Computed values

Q: What does r2SCAN+rVV10 and r2SCAN give for Ga4SnSb2Te in I-42m?
A: The polaron effective mass mp* (holes) is 0.32 m0.

Task: estimate the DFT-r2SCAN result for MgAgAs-type ErNiSb.
Answer: electron polaron effective mass 0.71 m0

Task: estimate the HSE06 + SOC result for n-type conduction in tetragonal perovskite strontium tantalum oxynitride.
Answer: Seebeck coefficient α for a doping density of 1e+18/cm³ at 900 K -691 μV/K, Seebeck coefficient α for a doping density of 1e+19/cm³ at 900 K -493 μV/K, Seebeck coefficient α for a doping density of 1e+20/cm³ at 900 K -298 μV/K and Seebeck coefficient α for a doping density of 1e+21/cm³ at 900 K -122 μV/K

Task: estimate the r2SCAN + SOC result for V2NiIr9 in P4/mmm.
Answer: orbital moment of Ni for c-axis magnetisation 0.020 μ_B and orbital moment per Ni atom (M ∥ a) 0.030 μ_B

Task: estimate the r2SCAN+rVV10 result for the 197Au Mössbauer spectrum of CsAuUTe3 in Cmcm.
Answer: quadrupole splitting ΔEQ of Au -0.53 mm/s, main component Vzz of the EFG tensor at Au -5.00 ×10²¹ V/m² and electric field gradient asymmetry η at the gold nucleus 0.15

Task: estimate the DFT-r2SCAN result for the Mössbauer hyperfine parameters of 193Ir in La₂IrPtZn₄ in Amm2.
Answer: quadrupole splitting ΔEQ of Ir 5.83 mm/s, main component Vzz of the EFG tensor at Ir 34.9 ×10²¹ V/m² and electric field gradient asymmetry η at the iridium nucleus 0.73

Task: estimate the DFT-r2SCAN result for K₃AgMn₂Cl₉ in P-3m1.
Answer: Curie point temperature 332 K, mean-field ordering temperature 415 K, paramagnetic Curie temperature θp 415 K, total magnon bandwidth W_mag 72 meV, stiffness constant D in the magnon dispersion E = Dq² 342 meV Å² and exchange stiffness constant 3.3 pJ/m

Task: estimate the DFT-r2SCAN result for the Mössbauer hyperfine parameters of 197Au in Sr₅Au₂In in I4/mcm.
Answer: quadrupole splitting ΔEQ of Au -1.54 mm/s, main component Vzz of the EFG tensor at Au -13.5 ×10²¹ V/m² and electric field gradient asymmetry η at the gold nucleus 0.70

Q: What does r2SCAN + SOC give for CrNi₅Rh₂ in I4/mmm?
A: The orbital moment of Cr for c-axis magnetisation is 0.004 μ_B, the orbital moment of Rh for c-axis magnetisation is 0.059 μ_B and the orbital moment per Cr atom (M ∥ a) is 0.010 μ_B.

Task: estimate the DFT-r2SCAN result for Ti₄CrBi₂ in I4/mcm.
Answer: mean spins by Hirshfeld partitioning (Cr) 1.12 μB

Task: estimate the DD-RSH-CAM result for a missing Bi atom in Ba₄Bi₂O in I4mm (2a position with (x, y, z) = (0, 0, 0.53)).
Answer: (+/2+) double donor level above the valence band 0.64 eV, (+/2+) double donor level below the conduction band 0.47 eV, (0/+) donor level above the valence band 1.12 eV and donor ionization energy (0/+) 0.00 eV

Q: What does DFT-r2SCAN give for CdZr₄(PO₄)₆ in R-3 (300 K)?
A: The phonon frequency below which 50% of the heat is carried for a grain size of 100 nm is 80 cm-1.

Task: estimate the r2SCAN + SOC result for GdScV2O8 in I-4m2.
Answer: orbital moment of Gd for c-axis magnetisation 0.015 μ_B and orbital moment per Gd atom (M ∥ a) 0.013 μ_B

Q: What does r2SCAN+rVV10 shifted to the HSE06 gap give for C20H18I4N4O2 in P-1?
A: The refractive index in the long-wavelength limit is 2.70 and the refractive index at 589 nm is 1.34.

Q: What does DFT-r2SCAN give for MgRh₂Ir in Cmmm?
A: The electric field gradient asymmetry η at the rhodium nucleus is 0.67.

Task: estimate the r2SCAN shifted to the HSE06 gap result for AgVAsO₆ in C2/c.
Answer: direct optical absorption coefficient α at λ = 589 nm 26 per μm